{"compound": "amorphous SiO2 with 4.1 OH per 100 Å² of surface", "system": "HfCl4 adsorbed on a full inhibitor layer of 1,3-dimethylimidazol-2-ylidene (bound by IMe + H* → C5H9N2*; 0.7 per nm²), 1.45 nm² periodic slab model", "method": "HSE06-D3(BJ)//r2SCAN+rVV10", "remark": "not checked against measurements; includes a rearrangement of the surface; one patch of a glass that a learned potential made; the slab has a lower form", "molecular adsorption energy (negative if bound) [eV]": -2.41}